Task: estimate the r²SCAN on HSE06 geometries result for Ta on Hf's site next to interstitial H in HfO2 (Pca21) (charge -3, spin 1/2, about C1 symmetry, nucleus: Hf with 7 O at 2.06 to 2.19 Å, 3.48 Å from the atom with the most spin) (remark: hardly checked against measurements for such a metal; the electron may be partly the host's own; the isotropic part lacks core polarization).
Answer: isotropic hyperfine coupling constant of ¹⁷⁷Hf 13.2 MHz and dipolar ¹⁷⁷Hf hyperfine coupling constant T (A∥ = a_iso + 2T) -0.41 MHz

Task: estimate the r²SCAN on HSE06 geometries result for a complex of a gallium atom occupying a hafnium lattice site and an yttrium atom occupying a zirconium lattice site in HfO4Zr (Pc, monoclinic) (polar orthorhombic phase, Hf and Zr in alternate (001) planes, charge -1, spin 1/2, about C1 symmetry, nucleus: Hf with 7 O at 2.03 to 2.28 Å, 4.58 Å from the atom with the most spin) (remark: this charge is never the stable one; the isotropic part lacks core polarization).
Answer: isotropic hyperfine coupling constant of ¹⁷⁷Hf 3.95 MHz and dipolar ¹⁷⁷Hf hyperfine coupling constant T (A∥ = a_iso + 2T) 1.22 MHz

Q: What does DD-PBE0 on HSE06 geometries give for an iron atom occupying a hafnium lattice site in hafnon (HfO4Si) (charge +1, spin 7/2, about C1 symmetry, nucleus: Hf with 8 O at 2.06 to 2.30 Å, 3.84 Å from the atom with the most spin) (remark: hardly checked against measurements for such a metal; the isotropic part lacks core polarization)?
A: The isotropic hyperfine coupling constant of ¹⁷⁷Hf is -2.54 MHz and the dipolar ¹⁷⁷Hf hyperfine coupling constant T (A∥ = a_iso + 2T) is -0.12 MHz.